Computed values

Compound & Space group & Case & Functional & Remark & ΔE$_{f}$ [eV per atom] & measured \\
\hline
ordered Sb$_{2}$Se$_{1.5}$Te$_{1.5}$ & Cm & - & rSCAN & doubtful: it includes the strain energy of another functional's geometry & 0.03 & - \\
ordered AgCl$_{0.6}$I$_{0.4}$ & Immm & - & PBE+D3(BJ) & doubtful: it includes the strain energy of another functional's geometry & -0.43 & - \\
HfGeZrTiO8 & I-4 & - & SevenNet-0+D3(BJ) (machine-learned potential) & - & -3.01 & - \\
ZrTiGe2Si2 & F222 & - & DFT (PBEsol) & doubtful: it includes the strain energy of another functional's geometry & -0.56 & - \\
AgCuAl$_{2}$ & Pmmm & - & DFT (LDA) & doubtful: it includes the strain energy of another functional's geometry & -0.09 & - \\
ordered Si$_{0.625}$Ge$_{0.375}$ & P$\bar{4}$3m & - & DFT (LDA) & - & 0.02 & - \\
HfZrTi$_{4}$N$_{6}$ & Pm & - & DFT (PBEsol) & - & -1.92 & - \\
MnFe & P4/mmm & - & DFT (PBE) & doubtful & 0.16 & - \\
Bi$_{5}$SbTe$_{9}$ & Cm & two-dimensional (2D) nanosheet, 1 layer & SevenNet-l3i5+D3(BJ) (machine-learned potential) & - & -0.14 & - \\
TaMo$_{2}$SnSe$_{8}$ & P$\bar{6}$m2 & - & DFT (r2SCAN) & doubtful: it includes the strain energy of another functional's geometry & -0.54 & - \\
Ta$_{2}$NbC$_{3}$ & Immm & - & DFT (PBEsol) & - & -0.67 & - \\
GaAlSbP & Cm & - & PBE+D3(BJ) & doubtful: it includes the strain energy of another functional's geometry & -0.23 & - \\
NiTiCl$_{6}$ & R3 & - & DFT (LDA) & doubtful: it includes the strain energy of another functional's geometry & -1.38 & - \\
CuInSn$_{2}$O$_{6}$ & R3 & - & SCAN & doubtful: it includes the strain energy of another functional's geometry & -1.60 & - \\
Ga3Al2AsSb4 & Imm2 & - & SevenNet-0 (machine-learned potential) & - & -0.20 & - \\
Fe8SnGeSi6 & R3 & - & PBE+rVV10L & doubtful: it includes the strain energy of another functional's geometry & -0.33 & - \\
AgAlSSe & Cc & - & DFT (PBE) & - & -0.69 & - \\
plumbous bromide & P4$_{2}$/mnm & - & PET-OMAD-S (machine-learned potential) & - & -1.00 & PbBr2 (PbCl2 type, Pnma): formation enthalpy = -279 kJ/mol \\
6H-cadmium diiodide & P$\bar{3}$m1 & - & DFT (PBEsol) & doubtful: it includes the strain energy of another functional's geometry & -0.76 & CdI2 (α (C6), P-3m1): formation enthalpy = -200.7 kJ/mol (298 K) \\
GeSi$_{4}$C & P3m1 & - & DFT (PBEsol) & - & 0.36 & - \\
MgHg$_{3}$Zn$_{4}$S$_{8}$ & R3m & - & PET-OMAD-S (machine-learned potential) & - & -0.63 & - \\
In$_{2}$Al$_{2}$S$_{5}$O & C2 & - & SevenNet-0 (machine-learned potential) & - & -0.93 & - \\
CoAl2 & P2/m & - & DFT (LDA) & doubtful: it includes the strain energy of another functional's geometry & -0.36 & - \\
tetragonal zirconium oxide sulfide & - & - & DFT (PBEsol) & - & -2.63 & - \\